According to hybrid DFT (HSE06), a H<sub>i</sub> center in hexagonal In<sub>3</sub>PO<sub>4</sub> (space group P6<sub>3</sub>, #173) has a transition level (1+/1-) above E<sub>v</sub> of 0.67 eV and a transition level (1+/1-) below E<sub>c</sub> of 0.51 eV.

According to DD-RSH-CAM, a Sb<sub>Sn</sub> center in monoclinic Sn<sub>2</sub>TeSe<sub>6</sub> (space group C2/m, #12) has a donor level (1+/0) above E<sub>v</sub> of 0.30 eV, a donor level (1+/0) below E<sub>c</sub> of 0.33 eV, an acceptor level (0/1-) above E<sub>v</sub> of 0.45 eV and an acceptor level (0/1-) below E<sub>c</sub> of 0.18 eV.

According to r2SCAN with HSE06 band edges, a V<sub>Ca</sub> center in rhombohedral TiSc<sub>2</sub>CaO<sub>6</sub> (space group R3, #146) has a transition level (4+/3+) above E<sub>v</sub> of 0.60 eV, a transition level (4+/3+) below E<sub>c</sub> of 4.61 eV, a triple donor level (3+/2+) above E<sub>v</sub> of 1.20 eV, a triple donor level (3+/2+) below E<sub>c</sub> of 4.01 eV, a double donor level (2+/1+) above E<sub>v</sub> of 1.21 eV and a double donor level (2+/1+) below E<sub>c</sub> of 4.00 eV.

According to hybrid DFT (HSE06), a Nb<sub>Sn</sub> center in monoclinic SnZnSbAs (space group Cc, #9) has an acceptor level (0/1-) above E<sub>v</sub> of 0.35 eV and an acceptor level (0/1-) below E<sub>c</sub> of 0.17 eV.

According to hybrid DFT (HSE06), a S<sub>Sb</sub> center in monoclinic YSbS<sub>3</sub> (space group P2<sub>1</sub>/m, #11) has a transition level (1+/1-) above E<sub>v</sub> of 0.37 eV and a transition level (1+/1-) below E<sub>c</sub> of 1.02 eV.

At the DD-RSH-CAM level, an Er<sub>Si</sub> center in zinc-blende GeSi (remark: 4f levels left out) shows a donor level (1+/0) above E<sub>v</sub> of 0.16 eV, a donor level (1+/0) below E<sub>c</sub> of 0.85 eV, an acceptor level (0/1-) above E<sub>v</sub> of 0.34 eV and an acceptor level (0/1-) below E<sub>c</sub> of 0.66 eV.

According to DFT (r2SCAN), a Pt<sub>i</sub> center in non-crystalline La–Si–O (18.2 at.% La, 18.2 at.% Si and 63.6 at.% O) (average over sites) (remark: the same calculation in HSE06 failed its lab check; a learned potential made the glass) has a transition level (4+/3+) above E<sub>v</sub> of 0.20 eV and a transition level (4+/2+) above E<sub>v</sub> of 0.20 eV.

At the hybrid DFT (HSE06) level, Sn on P's site in zinc-blende InP (space group F-43m) shows a donor level (1+/0) above E<sub>v</sub> of 0.19 eV, a donor level (1+/0) below E<sub>c</sub> of 1.23 eV, an acceptor level (0/1-) above E<sub>v</sub> of 0.61 eV and an acceptor level (0/1-) below E<sub>c</sub> of 0.80 eV.

According to hybrid DFT (HSE06), a Ga<sub>i</sub> center in beta-Ga<sub>2</sub>O<sub>3</sub> (space group C2/m, #12) has a transition level (3+/1+) above E<sub>v</sub> of 3.55 eV and a transition level (3+/1+) below E<sub>c</sub> of 0.66 eV.

According to r2SCAN with HSE06 band edges, interstitial Ga in La3GaO6 (space group Cmc21) has a donor level (1+/0) above E<sub>v</sub> of 4.00 eV, a donor level (1+/0) below E<sub>c</sub> of 1.48 eV, an acceptor level (0/1-) above E<sub>v</sub> of 4.01 eV and an acceptor level (0/1-) below E<sub>c</sub> of 1.47 eV.

At the hybrid DFT (HSE06) level, interstitial Cu in SrCuAs (space group P63/mmc) (remark: further charges may be stable) shows a transition level (1+/1-) above E<sub>v</sub> of 0.26 eV and a transition level (1+/1-) below E<sub>c</sub> of 0.28 eV.

According to r2SCAN+rVV10 with HSE06 band edges, a Ge<sub>i</sub> center in orthorhombic Hg<sub>2</sub>GeO<sub>4</sub> (space group Fddd, #70) (remark: further charges may be stable) has a donor level (1+/0) above E<sub>v</sub> of 2.24 eV.

At the r2SCAN with HSE06 band edges level, interstitial O in monoclinic HfO2 (space group P21/c) shows a double donor level (2+/1+) above E<sub>v</sub> of 0.69 eV.

At the r2SCAN with HSE06 band edges level, an O<sub>i</sub> center in gamma-Y<sub>2</sub>Si<sub>2</sub>O<sub>7</sub> shows a double donor level (2+/1+) above E<sub>v</sub> of 0.89 eV.

According to r2SCAN with HSE06 band edges, a V<sub>Pb</sub> center in trigonal PbAs<sub>2</sub>O<sub>6</sub> (space group P-31m, #162) has a double acceptor level (1-/2-) above E<sub>v</sub> of 0.33 eV and a double acceptor level (1-/2-) below E<sub>c</sub> of 3.53 eV.

According to hybrid DFT (HSE06), the V<sub>Al</sub>–V<sub>O</sub> complex in rhombohedral perovskite AlLaO<sub>3</sub> (remark: the host may rearrange around v_Al–v_O(+3); the host may rearrange around v_Al–v_O(+2); a level of v_Al–v_O may be missing) has a triple donor level (3+/2+) above E<sub>v</sub> of 0.47 eV and a triple donor level (3+/2+) below E<sub>c</sub> of 4.99 eV.

At the r2SCAN with HSE06 band edges level, Nb on La's site in LaNbO4 (space group I41/a) shows a double donor level (2+/1+) above E<sub>v</sub> of 3.25 eV, a double donor level (2+/1+) below E<sub>c</sub> of 2.53 eV, a donor level (1+/0) above E<sub>v</sub> of 4.22 eV and a donor level (1+/0) below E<sub>c</sub> of 1.55 eV.

According to r2SCAN with HSE06 band edges, an O<sub>i</sub> center in olivine-type Ca<sub>2</sub>GeO<sub>4</sub> has a double donor level (2+/1+) above E<sub>v</sub> of 0.10 eV.

According to r2SCAN with HSE06 band edges, a Nb<sub>Zr</sub> center in triclinic ZrHf<sub>7</sub>O<sub>16</sub> (space group P1, #1) has a donor level (1+/0) above E<sub>v</sub> of 3.94 eV, a donor level (1+/0) below E<sub>c</sub> of 1.96 eV and an acceptor level (0/1-) below E<sub>c</sub> of 1.53 eV.

According to hybrid DFT (HSE06), a Ga<sub>Ge</sub> center in orthorhombic Ge<sub>2</sub>SeS (space group Pmc2<sub>1</sub>, #26) (at (0.5, 0.36, 0.25) on the 2b Wyckoff position) has a donor level (1+/0) above E<sub>v</sub> of 0.53 eV, a donor level (1+/0) below E<sub>c</sub> of 1.02 eV, an acceptor level (0/1-) above E<sub>v</sub> of 0.55 eV and an acceptor level (0/1-) below E<sub>c</sub> of 1.00 eV.

According to r2SCAN+rVV10 with HSE06 band edges, a Mn<sub>Ag</sub> center in monoclinic AuAgCl<sub>4</sub> (space group C2/c, #15) has a donor level (1+/0) above E<sub>v</sub> of 1.56 eV and a donor level (1+/0) below E<sub>c</sub> of 0.21 eV.

According to hybrid DFT (HSE06), a V<sub>Si</sub> center in monoclinic CdAg<sub>4</sub>Si<sub>2</sub>S<sub>7</sub> (space group Cc, #9) (on the 4a site, fractional coordinates 0.14, 0.19, 0.72) has a double donor level (2+/1+) above E<sub>v</sub> of 0.02 eV.

According to hybrid DFT (HSE06), a P<sub>Mo</sub> center in 2H-MoS<sub>2</sub> (space group P6<sub>3</sub>/mmc, #194) (remark: further charges may be stable; this method failed its lab check on such levels) has an acceptor level (0/1-) above E<sub>v</sub> of 0.40 eV and an acceptor level (0/1-) below E<sub>c</sub> of 0.93 eV.

According to hybrid DFT (HSE06), a V<sub>Hg</sub> center in orthorhombic InHg<sub>2</sub>CuS<sub>4</sub> (space group Pmn2<sub>1</sub>, #31) has a transition level (0/2-) above E<sub>v</sub> of 0.27 eV and a transition level (0/2-) below E<sub>c</sub> of 0.45 eV.